Simulation summary

We ran rev-vdW-DF2 on the reaction MoO2Br2* + H* → MoO2Br* + HBr* on Si-terminated tetragonal MoSi2(112) precovered with 7.3 H per nm² (A = 1.24 nm²) (remark: the surface itself rearranges; the layer rearranges into a higher form than its reference, and a lower one may exist) and found that its r(Mo···Br) of the scissile bond in the transition structure is 5.01 angstrom, its Br-H separation at the saddle point for the nascent bond is 1.44 angstrom, its TS imaginary mode frequency with a frozen slab (absolute value) is 16 cm-1, its q_Bader(ads) at the TS is -2.65 e and its change in forward activation energy on including zero-point energy is -0.06 eV. We ran rev-vdW-DF2 on MoBr4(ads) → MoBr3(ads) + Br(ads) on Mo3Si(110) (Si termination, H precoverage 14.8 nm⁻²) (A = 1.35 nm²) (remark: the layer rearranges into a higher form than its reference, and a lower one may exist) and found that its r(Mo···Br) of the scissile bond in the transition structure is 3.01 angstrom, its TS imaginary mode frequency with a frozen slab (absolute value) is 66 cm-1, its q_Bader(ads) at the TS is -1.10 e and its change in forward activation energy on including zero-point energy is -0.01 eV.